Simulation summary

Calculations on a (100)-oriented Lu2MgHfAs4 surface [I4/mmm, #139] with DFT-r2SCAN yield a work function of 4.08 eV.

Calculations on Li2MgO2 [P-3m1, #164] with DFT-r2SCAN yield a density of 2.77 g/cm³, an energy above competing phases of 29 meV/atom and a cohesive energy of 4.46 eV/atom.

With DFT-HSE06, we obtain for Al3Se2S [C2/m] a calculated band gap of 2.52 eV.

With DFT (LDA), we obtain for YPbGe2 [Cmcm, #63] a shear modulus of 28 GPa and a Young's modulus of 75 GPa.

With optB86b-vdW, we obtain for α-lead monoxide [P4/nmm, #129] a barrier to sliding of 9.55 meV/Å² and a barrier to sliding, at the harder gap if there are two of 9.55 meV/Å².

Calculations on the (20-1) surface plane of Zn(N3)2 (zinc azide) [C2, #5] with band alignment in G0W0 (on r2SCAN's bands) (remark: a learned potential puts a cut that couldn't be used 0.05 J/m² lower) yield an ionisation energy by G0W0 at the most stable face of 8.43 eV and an electron affinity by G0W0 at the most stable face of 1.92 eV.

With DFT-r2SCAN, we obtain for Na3Mg2Zr8Cd3N4 [P-6m2] an energy of formation of -0.82 eV per atom.

With DFT-r2SCAN, we obtain for a (100)-oriented Y4RhSe3 surface [I-43m, #217] a surface energy of 0.74 J/m².

With DFT-r2SCAN, we obtain for a (100)-oriented Sr3SiO surface [Pnma, #62] a surface energy of 0.64 J/m².

Calculations on CuMg4O5 [I4/m, #87] with r2SCAN+U yield a net moment of 0.00 μB per atom.

Calculations on ordered KTe0.5Se1.5 [P213, #198] with r2SCAN+rVV10, with faces that a learned potential relaxed and DFT didn't yield a formation energy of a 5 nm particle, from slabs that a learned potential relaxed and DFT didn't of -0.712 eV per atom.

Calculations on Y3BiO6 [Ia-3, #206] with DFT-r2SCAN yield a net moment of 0.00 μB per atom.

With DFT-HSE06, we obtain for Ba2RuH6 [Fm-3m, #225] a calculated band gap of 3.21 eV.

With DFT-HSE06, we obtain for Sc2Hf5O13 [P1, #1] a calculated least direct gap of 6.19 eV, a density of 8.77 g/cm³ and an energy above competing phases of 33 meV/atom.

Calculations on Ag2ZnO4 [Fddd, #70] with DFT-HSE06 yield a calculated least direct gap of 1.83 eV and a calculated band gap with spin-orbit coupling of 1.69 eV.

Calculations on La2Au2In [P4/mbm, #127] with r2SCAN+rVV10 yield a calculated band gap of 0.00 eV.